Compound  Case  Functional  Remark  Binding energy (positive if bound) relative to interstitial H 1.8 Å into the amorphous Si3N4 (Fermi level at the VBM of GaN) [eV]
an N dangling bond (backed by two Si) with added H near the interface of Si3N4 on the polar faces of GaN  3.3 Å into the amorphous Si3N4 from interface 1, the Ga face, (0001), of GaN against Si3N4  r2SCAN  one site in one model; a lower structure may be missing; a form with H as a separate proton is probably lower; not checked against measurements  -0.45